Calculated properties

InGaZnO4 [P2/m], Hf on In's site, Ga and Zn ordered in rows, charge +1, on the In site with 6 O at 2.17 to 2.23 Å, atom: O with 1 Ga at 1.88 Å, 2 Zn at 2.00 Å and 1 Hf at 2.33 Å, 2.3 Å from the defect by PBEsol ΔSCF on r2SCAN geometries (remark: such values missed their lab check) -> core-level O 1s binding-energy shift (relative to the same site in the perfect crystal) 0.36 eV, core-level O 1s binding-energy shift (relative to the mean over O's sites in the perfect crystal) 0.46 eV